DFT results

1. trigonal NiIrRu2 (space group P3m1): DFT-PBE basal-plane ρλ 5.808 10⁻¹⁶ Ω m², out-of-plane (c-axis) ρλ product 6.764 10⁻¹⁶ Ω m²
2. orthorhombic GeSiO4 (space group C2221): DFT-PBE computed band gap 4.43 eV